compound; symmetry; system; experiment; theory; remark; result
silicon(IV) sulfide (SiS₂); P2₁/c, no. 14; (100) surface, top layer S, then S and Si, from the bulk band edges; -; r2SCAN+rVV10; -; electron affinity χ 3.4 eV
Ca₂SbF; Cmce, no. 64; (010) surface, top layer F, then Ca, from the bulk band edges; -; r2SCAN+rVV10; -; ionization energy 3.1 eV
La₅Ru₂; C2/c, no. 15; (110) surface, top layer La, then Ru; -; DFT-r2SCAN; -; direction-averaged surface stress (tensile positive) 0.3 N/m
Hf₂Pt₂InSb; I4̄2d, no. 122; (001) surface, top layer a half-occupied layer of Pt, then Hf₂InSb, from the bulk band edges; -; DFT-r2SCAN; -; electron affinity χ 3.6 eV
Ag₂CdGeTeSe₃; Cm, no. 8; (110) surface, top layer a half-occupied layer of Se, then Ag and Se, from the bulk band edges; -; DFT-HSE06; -; ionization energy 6.1 eV
RhSF; P3m1; interstitial F; -; r2SCAN+rVV10 with HSE06 band edges; -; "zero-phonon line energy E_ZPL for capture of an electron by the defect with charge 0 1.24 eV; Franck–Condon shift for electron capture at charge 0 1.27 eV"
monoclinic gallium sesquioxide; -; V_Ga; -; PBE0; v_Ga can rearrange into a lower defect; metastable (0/-1) acceptor level above the valence band 1.76 eV
alpha-aluminum(III) oxide; R3̄c, no. 167; (Hf_Al + La_Al) complex; -; DFT-HSE06; "some electrons of Hf_Al–La_Al(-2) may be the host's own; the host may rearrange around Hf_Al–La_Al(-2); shallow levels aren't counted"; most negative stable charge state -2 e
K₂HgCl₄·H₂O; Pbam, no. 55; (101) surface, top layer K, then KH; -; DFT-r2SCAN; -; surface energy 0.1 J m⁻²
CaMoSiO₅; C2/c, no. 15; (110) surface, top layer O, then CaSiO, from the bulk band edges; -; r2SCAN+U; -; ionization energy 6.2 eV
zincite (zinc monoxide); -; Ga_Zn; ZnO (P63mc): defect level below the conduction band = 55 meV (for Ga, shallow donor); r2SCAN with HSE06 band edges; further charges may be stable; (+1/0) donor level below the conduction band 0.03 eV
C40 TaSi2; P6422; (0001) surface, ending in TaSi2 over TaSi2; TaSi2 (P6222): work function = 4.71 eV (298 K); DFT-r2SCAN; -; work function 4.2 eV
CoSn2; I4/mcm; (110) surface, ending in Sn over 2 Co; -; DFT-r2SCAN; -; work function 4.4 eV
SrTiO3; Imma; Ti vacancy; -; r2SCAN with HSE06 band edges; "further charges may be stable; By its imaginary polar vibration the perfect crystal would distort at 0 K, and these numbers are for the undistorted form"; "(+2/+1) double donor level above the valence band 0.90 eV; (+2/+1) double donor level below the conduction band 2.49 eV; (+1/-4) transition level above the valence band 1.07 eV; (+1/-4) transition level below the conduction band 2.31 eV"
4H-carborundum; -; (B_Si + Sc_Si) complex; -; DFT-HSE06; -; "association energy (E_F at the VBM, > 0 is attractive) 1.14 eV; association energy (E_F at midgap, > 0 is attractive) -0.38 eV; association energy (E_F at the CBM, > 0 is attractive) -0.38 eV; association energy (neutral pair from neutral constituents, > 0 is attractive) 1.14 eV"
LaSb₅O₁₂; R3̄m, no. 166; V_O, Wyckoff position 18h (0.13, 0.87, 0.72); -; r2SCAN with HSE06 band edges; further charges may be stable; "no. of unpaired e⁻ (charge +2) 0.00; no. of unpaired e⁻ (charge 0) 0.00; no. of unpaired e⁻ (charge -1) 1; no. of unpaired e⁻ (charge -2) 0.00"
Hf₂Pd₂InSb; I4̄2d, no. 122; (001) surface, top layer a half-occupied layer of Pd, then Hf₂InSb; -; DFT-r2SCAN; -; surface energy 1.7 J m⁻²
BaAl₂(P₂O₇)₂; P1̄, no. 2; Si_Al; -; DFT-HSE06; -; "(+1/-1) transition level above the valence band 6.24 eV; (+1/-1) transition level below the conduction band 1.23 eV"
Ca₃BN₃; P4/mmm, no. 123; (210) surface, top layer a half-occupied layer of Ca₂N, then CaBN₂, from the bulk band edges; -; DFT-HSE06; -; electron affinity χ 1.2 eV
YPd₂Si; Pnma, no. 62; Pdᵢ diffusion, path: the easiest; -; r2SCAN on a learned potential's paths; -; diffusion energy barrier 0.30 eV
Ni₀.₅Co₀.₅Al; Pm3̄m, no. 221; randomly mixed alloy; -; DFT-r2SCAN; -; volume 12 Å^3/atom
spinel CuZr₂S₄; -; (110) surface, top layer 0.5 S (out of ZrS₂), then CuZrS₂; -; DFT-r2SCAN; -; work function 5.0 eV
ScSbSe₃; R3m, no. 160; Sb_Se, Wyck. 3a, frac. coords. 0 0 0.82, most defect-favoring growth limit; -; r2SCAN+rVV10 with HSE06 band edges; -; "E_f(q = 0, E_F = E_VBM) 0.37 eV; E_f(q = -1, E_F = E_VBM) 0.38 eV"
CaIn₂P₂; P6₃/mmc, no. 194; Ge_P; -; r2SCAN with HSE06 band edges; -; "(0/-1) acceptor level above the valence band 0.01 eV; (0/-1) acceptor level below the conduction band 1.11 eV"
Ba2HfO4; I4/mmm; Nb on Hf's site; -; r2SCAN with HSE06 band edges; -; emission bandwidth at 300 K for hole capture by a center of charge 0 0.69 eV
V₀.₇₅In₁.₂₅O₃; C2/c, no. 15; randomly mixed alloy; -; r2SCAN+U; -; average magnitude of the local V spin moment (atomic spheres) 1.52 Bohr magnetons
MgB; R3̄m, no. 166; (101̄1) surface, top layer Mg, then Mg and, on the other side, top layer B, then B; -; DFT-r2SCAN; -; "averaged surface energy E_surf 1.52 J m⁻²; directionally averaged mean tensile surface stress f 0.8 N/m"
C15 TmIr₂; -; (100) surface, top layer Tm, then 2 Ir; -; DFT-r2SCAN; -; work function 3.4 eV
magnesium disulfate (MgS₂O₇); P1̄, no. 2; V_Mg, 1a site at (0, 0, 0); -; r2SCAN with HSE06 band edges; further charges may be stable; PL FWHM (300 K, electron capture, initial charge -1) 0.99 eV
CaIrSn₂; Cmcm, no. 63; (010) surface, top layer Ca, then 2 Sn; -; DFT-r2SCAN; -; work function 3.0 eV
C₁₀H₈CdCl₂N₂; Pban, no. 50; (010) surface, top layer 2 H, then 2 H and Cl; -; r2SCAN+rVV10; -; surface energy 0.2 J m⁻²
Hg₀.₂₅₇Zn₀.₇₄₃Se; F4̄3m, no. 216; randomly mixed alloy; -; DFT-HSE06; -; calculated E_g 1.6 eV